Calculated properties

Within r2SCAN meta-GGA, Ti2GeO2 in P1 is found to have a volume of 12.2 Å³ per atom.